Computed values

wurtzite ZnO [P63mc], In on Zn's site by HSE06 => distance from the In atom to its nearest neighbour, O (charge +1) 2.04 Å, displacement of the In atom from the lattice site (charge +1) 0.02 Å
romarchite (tin monoxide), In_Sn defect by DD-RSH-CAM => distance from the In atom to its nearest neighbour, O (charge -1) 2.35 Å, displacement of the In atom from the lattice site (charge -1) 0.14 Å
PZT 50/50 [R3m], In_Zr defect by r2SCAN (remark: this charge state isn't settled) => distance from the In atom to its nearest neighbour, O (charge +3) 2.09 Å, displacement of the In atom from the lattice site (charge +3) 0.20 Å, distance from the In atom to its nearest neighbour, O (charge -1) 2.09 Å, displacement of the In atom from the lattice site (charge -1) 0.06 Å
normal spinel magnesium aluminate, In_Al defect by DD-RSH-CAM (remark: this charge state isn't settled) => distance from the In atom to its nearest neighbour, O (charge +2) 2.02 Å, displacement of the In atom from the lattice site (charge +2) 0.18 Å, distance from the In atom to its nearest neighbour, O (charge +1) 2.05 Å, displacement of the In atom from the lattice site (charge +1) 0.11 Å, distance from the In atom to its nearest neighbour, O (charge 0) 2.10 Å, displacement of the In atom from the lattice site (charge 0) 0.00 Å
wurtzite BeO [P63mc], In on Be's site by HSE06 => distance from the In atom to its nearest neighbour, O (charge -3) 2.19 Å, displacement of the In atom from the lattice site (charge -3) 0.23 Å
ferroelectric strontium bismuth tantalate, In_Sr defect by HSE06 => distance from the In atom to its nearest neighbour, O (charge +1) 2.17 Å, displacement of the In atom from the lattice site (charge +1) 0.23 Å, distance from the In atom to its nearest neighbour, O (charge -1) 2.66 Å, displacement of the In atom from the lattice site (charge -1) 0.01 Å
alpha-alumina, In_Al defect by r2SCAN (remark: this charge state isn't settled) => distance from the In atom to its nearest neighbour, O (charge +1) 1.98 Å, displacement of the In atom from the lattice site (charge +1) 0.20 Å